Computed values

1. TaRu3 (Pm-3m, no. 221), uniaxial strain ε = +0.5% along [110]: GGA-PBEsol (remark: doubtful: the k-mesh, or the interpolation on it, may be too coarse) energy relative to the unstrained cell 0.384 meV/atom, uniaxial stress, positive in tension 1.865 GPa
2. beta-SiC, (111) plane strained biaxially by -1.5%: PET-OMAD-S (machine-learned potential) energy relative to the unstrained cell 8.359 meV/atom, mean in-plane stress, positive in tension -8.877 GPa
3. ordered Sn0.25Ge0.5Si0.25O2 (Cmmm, no. 65), uniaxial strain ε = -1% along [100]: rigid-ion Morse (force field) energy relative to the unstrained cell 1.339 meV/atom, uniaxial stress, positive in tension -4.451 GPa
4. Mg2TiSiO6 (R3, no. 146), +3% [0001] uniaxial strain, lateral dimensions fixed: GGA-PBE energy relative to the unstrained cell 7.423 meV/atom, uniaxial stress, positive in tension 7.982 GPa
5. ordered Mg0.5Zn0.5O (P3m1, no. 156), (0001) plane strained biaxially by -1%: GGA-PBE energy relative to the unstrained cell 1.681 meV/atom, mean in-plane stress, positive in tension -2.077 GPa
6. W2MoCrC4 (Pmm2, no. 25), (001) plane strained biaxially by -1.5%: MACE-MPA-0 (machine-learned potential) energy relative to the unstrained cell 10.89 meV/atom, mean in-plane stress, positive in tension -11.88 GPa
7. SrTiO3 (Imma, no. 74), (001) plane strained biaxially by -1.6%: MACE-MPA-0 (machine-learned potential) energy relative to the unstrained cell 6.793 meV/atom, mean in-plane stress, positive in tension -5.643 GPa
8. C (Fmmm), -1% uniaxial strain along [100]: GFN1-xTB (tight binding) energy relative to the unstrained cell 2.888 meV/atom, uniaxial stress, positive in tension -10.87 GPa
9. CdHgTe2 (P-4m2), +2% biaxial strain in the (100) plane, other dimensions held: Stillinger-Weber (force field) energy relative to the unstrained cell 7.979 meV/atom, mean in-plane stress, positive in tension 1.824 GPa
10. AgAuCuSn (P3m1, no. 156), (0001) plane strained biaxially by -2%: PET-OMAD-S (machine-learned potential) energy relative to the unstrained cell 6.142 meV/atom, mean in-plane stress, positive in tension -2.477 GPa
11. ordered Sc0.5Ga0.5N (P4/mmm, no. 123), uniaxial strain ε = +1.6% along [110]: GGA-PBE energy relative to the unstrained cell 2.118 meV/atom, uniaxial stress, positive in tension 3.849 GPa
12. ScZnAlO4 (R3m, no. 160), (0001) plane strained biaxially by -0.75%: DFT-LDA energy relative to the unstrained cell 1.408 meV/atom, mean in-plane stress, positive in tension -2.599 GPa